Simulation summary

α-cristobalite SiO2(101) with a single-silanol density of 4.9 nm⁻², reaction O-AlMe2* + H2O2 → O-AlMe(OOH)* + CH4 (co-reactant's ligand exchange; following O-H* + AlMe3 → O-AlMe2* + CH4; the grafted Al is bonded to one O and one OH of the surface), A_cell = 1.63 nm² by transition-state theory on r2SCAN+rVV10 (remark: this method missed its lab check on barriers) => log10 of the reaction rate per free site (s⁻¹) from the gas phase at 1 Torr and 200 °C 4.1, log10 of the reaction rate per free site (s⁻¹) from the gas phase at 1 Torr and 300 °C 3.7, log10 of the reaction rate per free site (s⁻¹) from the gas phase at 1 Torr and 400 °C 3.4, base-10 log of the elementary-step rate constant, in s⁻¹, from the adsorbed initial state at 100 °C 4.2, base-10 log of the elementary-step rate constant, in s⁻¹, from the adsorbed initial state at 200 °C 5.9, base-10 log of the elementary-step rate constant, in s⁻¹, from the adsorbed initial state at 300 °C 7.0